CdTiCl6 (cadmium titanium chloride), two-dimensional (2D) nanosheet, biaxially strained in plane by +2.4% | PBEsol | calculated band gap 2.01 eV
Ge4SSeTe2 (Pm, No. 6) | LDA (remark: doubtful: it includes the strain energy of another functional's geometry) | ΔH_f -0.08 eV atom⁻¹
Sr2InPO6 (P4/mmm) | MACE-MPA-0 (machine-learned potential) | elastic stiffness constant C44 62.88 GPa | Poisson's ratio (Hill) 0.238 | longitudinal sound velocity v_l (polycrystalline) 6.368 km s⁻¹ | polycrystalline transverse sound velocity 3.734 km s⁻¹ | Debye temperature derived from elastic moduli 529.0 K
Cd2TiSnO6 (cadmium titanium tin oxide) (R3, No. 146) | PBE | conduction-band effective mass 0.31 m_0